| compound | system | theory | remark | result |
|---|---|---|---|---|
| TaC/o-HfO$_2$/TaC stack in short circuit ((001)-oriented Pca2_1 film, C-terminated (111) electrodes) | 8 cation planes thick, rock-salt TaC strained to fit the film, single domain, polarization counted from cubic fluorite | RPBE on r2SCAN+rVV10 geometries | the same calculation in r2SCAN+rVV10 missed its lab check; an electrode reconstructed; an interface reacted; includes any change in the interface's bonding | change in the electron barrier on polarization switching (pointing away from the electrode minus toward it) -0.87 eV |
| Pt(111)/w-Al$_{0.67}$Sc$_{0.33}$N(0001)/Pt(111) capacitor in short circuit | 8 cation planes thick, ordered alloy with zigzag chains of the rarer cation, fcc Pt strained to fit the film, abrupt single-domain model, with Ta in place of the metal of the electrode's first plane at its top interface, at the bottom electrode | TASK on r2SCAN+rVV10 geometries | the same calculation in r2SCAN+rVV10 missed its lab check; an electrode reconstructed; includes any change in the interface's bonding | change in the electron barrier on polarization switching (pointing away from the electrode minus toward it) -0.40 eV |
| a shorted capacitor of wurtzite ZnO (0001) between Zr-ended ZrN(111) electrodes | 8 cation planes thick, rock-salt ZrN strained to fit the film, single domain | LDA on r2SCAN+rVV10 geometries | the same calculation in r2SCAN+rVV10 missed its lab check; an interface reacted; sensitive to the k-mesh; a band edge is near the Fermi level in r2SCAN+rVV10, so carriers may spill into the film; includes any change in the interface's bonding | change in the electron barrier on polarization switching (pointing away from the electrode minus toward it) 0.01 eV |
| (001)-oriented polar orthorhombic HfO$_2$ (space group Pca2_1) between short-circuited (110)-oriented tungsten electrodes | 8 cation planes thick, bcc W strained to fit the film, abrupt single-domain model, polarization counted from cubic fluorite, with 1/2 N added for each outermost cation at its top interface, at the bottom electrode | TASK on r2SCAN+rVV10 geometries | the same calculation in r2SCAN+rVV10 missed its lab check; includes any change in the interface's bonding | change in the electron barrier on polarization switching (pointing away from the electrode minus toward it) -0.60 eV |
| WN/o-ZrO$_2$/WN stack in short circuit ((001)-oriented Pca2_1 film, W-terminated (0001) electrodes) | 8 cation planes thick, NiAs-type WN strained to fit the film, abrupt single-domain model, polarization counted from cubic fluorite | PBEsol on r2SCAN+rVV10 geometries | the same calculation in r2SCAN+rVV10 missed its lab check; the electrode is strained by up to 6.8%; includes any change in the interface's bonding | change in the electron barrier on polarization switching (pointing away from the electrode minus toward it) -0.20 eV |
| shorted capacitor of wurtzite AlN (0001) on Pt(111) and under Ti-ended TiN(111) | 8 cation planes thick, fcc Pt and rock-salt TiN strained to fit the film, abrupt single-domain model, at the top electrode | PBEsol on r2SCAN+rVV10 geometries | the same calculation in r2SCAN+rVV10 missed its lab check; an electrode reconstructed; includes any change in the interface's bonding | change in the electron barrier on polarization switching (pointing away from the electrode minus toward it) -0.32 eV |
| shorted MFM stack of CoAl(110)/o-ZrO$_2$(001) (Pca21)/CoAl(110) | 8 cation planes thick, CsCl-type CoAl strained to fit the film, abrupt single-domain model, polarization counted from cubic fluorite | PBEsol on r2SCAN+rVV10 geometries | the same calculation in r2SCAN+rVV10 missed its lab check; the electrode is strained by up to 6.5%; sensitive to spin; includes any change in the interface's bonding | change in the electron barrier on polarization switching (pointing away from the electrode minus toward it) -1.05 eV |
| (001)-oriented polar orthorhombic ZrO$_2$ (space group Pca2_1) between short-circuited (110)-oriented tungsten electrodes | 8 cation planes thick, bcc W strained to fit the film, abrupt single-domain model, polarization counted from cubic fluorite, with 1 O added for each outermost cation at its top interface, at the top electrode | PBEsol with a finer k-mesh on r2SCAN+rVV10 geometries | the same calculation in r2SCAN+rVV10 missed its lab check; includes any change in the interface's bonding | change in the electron barrier on polarization switching (pointing away from the electrode minus toward it) 0.52 eV |
| a shorted capacitor of polar (Pca21) Hf0.5Zr0.5O2 (001) between Ti-ended TiN(111) electrodes | 8 cation planes thick, ordered alloy, rock-salt TiN strained to fit the film, single domain, polarization counted from cubic fluorite, with Al in place of all the outermost cations and 1/2 O removed for each outermost cation at its top interface, at the bottom electrode | r2SCAN+rVV10 | this method missed its lab check; an interface reacted; includes any change in the interface's bonding | change in the electron barrier on polarization switching (pointing away from the electrode minus toward it) 0.51 eV; effective screening length 0.051 Å |
| (001)-oriented polar orthorhombic Hf$_{0.5}$Zr$_{0.5}$O$_2$ (space group Pca2_1) between short-circuited (110)-oriented molybdenum electrodes | 8 cation planes thick, ordered alloy, bcc Mo strained to fit the film, abrupt single-domain model, polarization counted from cubic fluorite, with 1/2 O added and 1/2 H added for each outermost cation at its top interface, at the top electrode | RPBE on r2SCAN+rVV10 geometries | the same calculation in r2SCAN+rVV10 missed its lab check; includes any change in the interface's bonding | change in the electron barrier on polarization switching (pointing away from the electrode minus toward it) 0.20 eV |
| polar o-phase (Pca21) Hf$_{0.5}$Zr$_{0.5}$O$_2$ (001) layer between two grounded Rh (001) contacts | 8 cation planes thick, ordered alloy, fcc Rh strained to fit the film, abrupt single-domain model, polarization counted from cubic fluorite | RPBE on r2SCAN+rVV10 geometries | the same calculation in r2SCAN+rVV10 missed its lab check; the electrode is strained by up to 6.2%; an electrode reconstructed; includes any change in the interface's bonding | change in the electron barrier on polarization switching (pointing away from the electrode minus toward it) -0.65 eV |
| polar o-phase (Pca21) ZrO$_2$ (111) layer between two grounded V (111) contacts | 6 cation planes thick, bcc V strained to fit the film, abrupt single-domain model, polarization counted from cubic fluorite | spin-polarized r2SCAN+rVV10 on geometries relaxed without spin | the same calculation in r2SCAN+rVV10 missed its lab check; an electrode reconstructed; includes any change in the interface's bonding | change in the electron barrier on polarization switching (pointing away from the electrode minus toward it) -0.19 eV |